DFT results

an Ta atom dissolved interstitially in amorphous Ti42Si8N50 (atom relaxed after insertion at the largest voids, unweighted mean over sites) was studied in DFT-r2SCAN (remark: not checked against measurements; a learned potential made the glass), where its formation energy with μ_Ta = E(bulk Ta) equals -0.18 eV.
Within DFT-r2SCAN, a Ge-for-Si substitution in orthorhombic nickel monosilicide in Pnma (remark: not checked against measurements) is found to have a heat of solution of germanium (references: bulk Ge and bulk Si) of 0.52 eV.
borosilicate glass with 4 B per 15 Si and one extra Mo atom (net charge 0, mean of per-cell minimum-energy sites) was studied in HSE06 on r2SCAN geometries (remark: not checked against measurements; the glass is a bond-switching model), where its E_sol vs. isolated Mo atom equals -0.29 eV.
One H2O molecule in Ta2O5 in the amorphous state (guest in the most stable position of one cell, its centre 2.3 Å from the nearest atom of the empty glass, nearest guest–host pair H–O at 1.75 Å) was studied in r2SCAN+rVV10 (remark: not checked against measurements; a learned potential made the glass; for the intact gas, which may also react with the glass), where its solution energy E_sol (gas-phase reference, negative = bound) equals -1.22 eV and its change in zero-point energy on dissolution equals 0.13 eV.
an Sb atom dissolved interstitially in amorphous Si3N4 (net charge 0, mean of per-cell minimum-energy sites) was studied in PBEsol on r2SCAN geometries (remark: not checked against measurements; a learned potential made the glass; the guest binds to a flaw of the glass in some cells), where its formation energy with μ_Sb = E(bulk Sb) equals 3.11 eV and its E_sol vs. isolated Sb atom equals 0.01 eV.
Within PBEsol on r2SCAN geometries, a Pt-for-Si substitution in tetragonal tungsten silicide in I4/mmm (remark: not checked against measurements; may not be converged with the cell's size) is found to have a heat of solution of platinum (references: bulk Pt and bulk Si) of 1.96 eV.
Within PBEsol on rescaled r2SCAN geometries, H bound to the Ti vacancy in hexagonal titanium diboride in P6/mmm (hydrogen absorbed from gaseous H2 at a site bordered by 1 B, counting the cost of creating the vacancy by moving one Ti to its elemental phase) (remark: not checked against measurements) is found to have a solution energy without ZPE correction of 5.68 eV and a ΔE_sol (with r2SCAN ZPE correction) of 5.75 eV.
Within RPBE on rescaled r2SCAN geometries, N bound to the Ru vacancy in tetragonal Ru2Al3 in I4/mmm (nitrogen absorbed from gaseous N2 at a site bordered by 5 Al, counting the cost of creating the vacancy by moving one Ru to its elemental phase) (remark: not checked against measurements) is found to have a solution energy without ZPE correction of 2.11 eV and a ΔE_sol (with r2SCAN ZPE correction) of 2.14 eV.